First-principles data

## In2Ga2AsPSb2 (space group Pm)
PET-OMat-S+D3(BJ) (machine-learned potential) results
VRH shear modulus G: 25.16 GPa
VRH-averaged elastic modulus E: 65.07 GPa
Poisson's ratio from the Hill-averaged bulk and shear moduli: 0.293
Vickers hardness H<sub>V</sub> from an empirical formula: 3.799 GPa
aggregate compressional wave velocity V<sub>P</sub>: 4.015 km s⁻¹
polycrystalline transverse sound velocity: 2.172 km s⁻¹

## RbAu3Se2 (space group P-3m1)
PBEsol+D3(BJ) results
VRH shear modulus G: 13.31 GPa
VRH-averaged elastic modulus E: 34.65 GPa
elastic constant C<sub>11</sub>: 51.05 GPa
elastic constant C<sub>12</sub>: 25.84 GPa
elastic constant C<sub>13</sub>: 22.05 GPa

## lanthanum yttrium oxide (LaYO<sub>3</sub>) (space group P3m1)
GGA-PBE results
VRH shear modulus G: 30.76 GPa
VRH-averaged elastic modulus E: 85.05 GPa
elastic constant C<sub>11</sub>: 206.1 GPa
elastic constant C<sub>12</sub>: 131.1 GPa
elastic constant C<sub>13</sub>: 78.98 GPa

## Cd<sub>2</sub>Hg<sub>2</sub>ZnTe<sub>5</sub> (space group Imm2)
PET-OMat-S (machine-learned potential) results
VRH shear modulus G: 15.07 GPa
VRH-averaged elastic modulus E: 39.48 GPa
Poisson's ratio from the Hill-averaged bulk and shear moduli: 0.310
aggregate compressional wave velocity V<sub>P</sub>: 2.950 km s⁻¹
polycrystalline transverse sound velocity: 1.549 km s⁻¹
Debye temperature from elastic wave velocities: 157.4 K

## zinc dichloride (ZnCl<sub>2</sub>) (space group P4<sub>2</sub>/nmc)
r²SCAN+D3(BJ) results
VRH shear modulus G: 11.09 GPa
VRH-averaged elastic modulus E: 28.42 GPa
elastic constant C<sub>11</sub>: 64.97 GPa
elastic constant C<sub>12</sub>: 2.83 GPa
elastic constant C<sub>13</sub>: 14.44 GPa

## Hf<sub>2</sub>SnSiO<sub>8</sub> (space group I-4m2)
SevenNet-l3i5 (machine-learned potential) results
VRH shear modulus G: 67.78 GPa
VRH-averaged elastic modulus E: 182.3 GPa
elastic constant C<sub>11</sub>: 330.8 GPa
elastic constant C<sub>12</sub>: 89.48 GPa
elastic constant C<sub>13</sub>: 130.2 GPa
elastic constant C<sub>33</sub>: 421.7 GPa

## ytterbium (Yb) (space group Fm-3m)
PET-OMat-S (machine-learned potential) results
VRH shear modulus G: 17.82 GPa
VRH-averaged elastic modulus E: 47.23 GPa
elastic constant C<sub>11</sub>: 61.71 GPa
elastic constant C<sub>12</sub>: 36.61 GPa
elastic constant C<sub>44</sub>: 22.55 GPa
observed: shear modulus 9.9 GPa (fcc), Young's modulus 23.9 GPa (fcc, 298 K), C11 18.6 GPa (single crystal), C12 10.4 GPa (single crystal), C44 17.7 GPa (single crystal)

## InGaS2 (space group R3m)
SevenNet-0+D3(BJ) (machine-learned potential) results
VRH shear modulus G: 15.58 GPa
VRH-averaged elastic modulus E: 40.75 GPa
elastic constant C<sub>11</sub>: 85.24 GPa
elastic constant C<sub>12</sub>: 37.10 GPa
elastic constant C<sub>13</sub>: 11.22 GPa
elastic constant C<sub>33</sub>: 49.46 GPa

## LiNbO3-type MgTiO3 (space group R3c)
rigid-ion Morse (force field) results
VRH shear modulus G: 103.7 GPa
VRH-averaged elastic modulus E: 264.3 GPa
elastic constant C<sub>11</sub>: 344.7 GPa
elastic constant C<sub>12</sub>: 127.0 GPa
elastic constant C<sub>13</sub>: 119.3 GPa
elastic constant C<sub>33</sub>: 333.1 GPa

## Ba4Bi2O (space group I4/mmm)
DFT-LDA results
VRH shear modulus G: 22.08 GPa
VRH-averaged elastic modulus E: 56.47 GPa
elastic constant C<sub>11</sub>: 83.90 GPa
elastic constant C<sub>12</sub>: 24.99 GPa
elastic constant C<sub>13</sub>: 23.94 GPa

## ZnO (space group P42/mnm)
GGA-PBE results
VRH shear modulus G: 34.71 GPa
VRH-averaged elastic modulus E: 94.93 GPa
elastic constant C<sub>11</sub>: 144.7 GPa
elastic constant C<sub>12</sub>: 92.63 GPa
elastic constant C<sub>13</sub>: 103.3 GPa
observed: ZnO (P63mc): shear modulus 45.6 GPa (polycrystal, 298 K), Young's modulus 123.5 GPa (polycrystal, 298 K)

## HgZn<sub>3</sub>S<sub>2</sub>Se<sub>2</sub> (space group P3m1)
MACE-MPA-0 (machine-learned potential) results
VRH shear modulus G: 24.09 GPa
VRH-averaged elastic modulus E: 63.40 GPa
elastic constant C<sub>11</sub>: 89.84 GPa
elastic constant C<sub>12</sub>: 44.47 GPa
elastic constant C<sub>13</sub>: 34.96 GPa
elastic constant C<sub>33</sub>: 108.5 GPa

## PdPt<sub>3</sub>Si<sub>4</sub> (space group Pm)
PET-OMat-S (machine-learned potential) results
VRH shear modulus G: 47.13 GPa
VRH-averaged elastic modulus E: 129.2 GPa

## B2 RuGa
SevenNet-l3i5 (machine-learned potential) results
VRH shear modulus G: 34.27 GPa
VRH-averaged elastic modulus E: 97.26 GPa
elastic constant C<sub>11</sub>: 265.9 GPa
elastic constant C<sub>12</sub>: 167.1 GPa
elastic constant C<sub>44</sub>: 26.72 GPa
Poisson's ratio from the Hill-averaged bulk and shear moduli: 0.419

## Ge<sub>3</sub>Si<sub>3</sub>N<sub>8</sub> (space group R3)
PET-OMat-S+D3(BJ) (machine-learned potential) results
VRH shear modulus G: 121.3 GPa
VRH-averaged elastic modulus E: 308.2 GPa
elastic constant C<sub>11</sub>: 414.3 GPa
elastic constant C<sub>12</sub>: 138.5 GPa
elastic constant C<sub>13</sub>: 114.0 GPa
elastic constant C<sub>33</sub>: 451.7 GPa

## MnFe<sub>7</sub> (space group P2/m)
MEAM (force field) results
VRH shear modulus G: 82.98 GPa
VRH-averaged elastic modulus E: 213.4 GPa

## Co<sub>2</sub>PtNi (space group Cmmm)
EAM (force field) results
VRH shear modulus G: 60.52 GPa
VRH-averaged elastic modulus E: 164.6 GPa
Poisson's ratio from the Hill-averaged bulk and shear moduli: 0.360
aggregate compressional wave velocity V<sub>P</sub>: 4.586 km s⁻¹
polycrystalline transverse sound velocity: 2.147 km s⁻¹
Debye temperature from elastic wave velocities: 316.5 K

## NaCrTe<sub>2</sub> (space group R-3m)
SevenNet-0 (machine-learned potential) results
VRH shear modulus G: 16.26 GPa
VRH-averaged elastic modulus E: 41.99 GPa
elastic constant C<sub>11</sub>: 56.86 GPa
elastic constant C<sub>12</sub>: 19.78 GPa
elastic constant C<sub>13</sub>: 23.33 GPa
elastic constant C<sub>33</sub>: 55.04 GPa

## La2Se3 (space group R-3m)
PBE+D3(BJ) results
VRH shear modulus G: 11.47 GPa
VRH-averaged elastic modulus E: 30.55 GPa
elastic constant C<sub>11</sub>: 69.55 GPa
elastic constant C<sub>12</sub>: 25.23 GPa
elastic constant C<sub>13</sub>: 18.06 GPa

## AgCuAl (space group P3m1)
EAM (force field) results
VRH shear modulus G: 37.22 GPa
VRH-averaged elastic modulus E: 101.2 GPa
elastic constant C<sub>11</sub>: 180.6 GPa
elastic constant C<sub>12</sub>: 95.32 GPa
elastic constant C<sub>13</sub>: 84.28 GPa
elastic constant C<sub>33</sub>: 192.5 GPa

## Hg<sub>2</sub>SSe (space group Cm)
MACE-MPA-0 (machine-learned potential) results
VRH shear modulus G: 13.03 GPa
VRH-averaged elastic modulus E: 35.51 GPa
Poisson's ratio from the Hill-averaged bulk and shear moduli: 0.362
aggregate compressional wave velocity V<sub>P</sub>: 2.872 km s⁻¹
polycrystalline transverse sound velocity: 1.335 km s⁻¹
Debye temperature from elastic wave velocities: 145.5 K

## TiLi<sub>2</sub>Al (space group Fm-3m)
SevenNet-l3i5 (machine-learned potential) results
VRH shear modulus G: 20.91 GPa
VRH-averaged elastic modulus E: 52.49 GPa
elastic constant C<sub>11</sub>: 40.86 GPa
elastic constant C<sub>12</sub>: 33.11 GPa
elastic constant C<sub>44</sub>: 52.61 GPa
Poisson's ratio from the Hill-averaged bulk and shear moduli: 0.255

## Cd<sub>4</sub>Zn<sub>2</sub>S<sub>3</sub>Se<sub>3</sub> (space group P3m1)
Stillinger-Weber (force field) results
VRH shear modulus G: 35.54 GPa
VRH-averaged elastic modulus E: 89.86 GPa
elastic constant C<sub>11</sub>: 116.6 GPa
elastic constant C<sub>12</sub>: 42.12 GPa
elastic constant C<sub>13</sub>: 35.23 GPa
elastic constant C<sub>33</sub>: 113.7 GPa

## Mg<sub>7</sub>Ta (space group Fm-3m)
MACE-MPA-0 (machine-learned potential) results
VRH shear modulus G: 24.50 GPa
VRH-averaged elastic modulus E: 63.39 GPa
elastic constant C<sub>11</sub>: 63.90 GPa
elastic constant C<sub>12</sub>: 44.83 GPa
elastic constant C<sub>44</sub>: 45.15 GPa

## Zn<sub>2</sub>NI (space group P3m1)
PBE+D3(BJ) results
VRH shear modulus G: 14.55 GPa
VRH-averaged elastic modulus E: 39.57 GPa
elastic constant C<sub>11</sub>: 128.0 GPa
elastic constant C<sub>12</sub>: 41.21 GPa
elastic constant C<sub>13</sub>: 13.35 GPa

## W<sub>2</sub>NbCN<sub>2</sub> (space group Pm)
MACE-MPA-0 (machine-learned potential) results
VRH shear modulus G: 63.18 GPa
VRH-averaged elastic modulus E: 176.9 GPa

## BaTiAg2Sb4 (space group P4mm)
PET-OMAD-S (machine-learned potential) results
VRH shear modulus G: 17.73 GPa
VRH-averaged elastic modulus E: 48.13 GPa
elastic constant C<sub>11</sub>: 78.69 GPa
elastic constant C<sub>12</sub>: 56.41 GPa
elastic constant C<sub>13</sub>: 43.06 GPa
elastic constant C<sub>33</sub>: 68.70 GPa

## Lu<sub>2</sub>InGaO<sub>6</sub> (space group R3)
SevenNet-l3i5 (machine-learned potential) results
VRH shear modulus G: 65.42 GPa
VRH-averaged elastic modulus E: 172.8 GPa
elastic constant C<sub>11</sub>: 275.9 GPa
elastic constant C<sub>12</sub>: 136.0 GPa
elastic constant C<sub>13</sub>: 107.7 GPa
elastic constant C<sub>33</sub>: 211.0 GPa

## SnSi<sub>3</sub> (space group Fmm2)
PET-OMat-S (machine-learned potential) results
VRH shear modulus G: 32.79 GPa
VRH-averaged elastic modulus E: 83.90 GPa

## silver(I) chloride (AgCl) (space group P6<sub>3</sub>mc)
GGA-PBEsol results
VRH shear modulus G: 2.16 GPa
VRH-averaged elastic modulus E: 6.37 GPa
elastic constant C<sub>11</sub>: 45.41 GPa
elastic constant C<sub>12</sub>: 40.97 GPa
elastic constant C<sub>13</sub>: 36.54 GPa
observed: AgCl (Fm-3m): Young's modulus 20 GPa; AgCl (face centered cubic, Fm-3m): shear modulus 7.099 GPa

## lutetium tantalate (LuTaO<sub>4</sub>) (space group Cmmm)
MACE-MPA-0 (machine-learned potential) results
VRH shear modulus G: 84.24 GPa
VRH-averaged elastic modulus E: 218.9 GPa

## ZnSiSb<sub>2</sub> (space group I-42d)
PET-OMAD-S (machine-learned potential) results
VRH shear modulus G: 30.30 GPa
VRH-averaged elastic modulus E: 76.02 GPa
elastic constant C<sub>11</sub>: 79.03 GPa
elastic constant C<sub>12</sub>: 37.83 GPa
elastic constant C<sub>13</sub>: 38.27 GPa
elastic constant C<sub>33</sub>: 77.85 GPa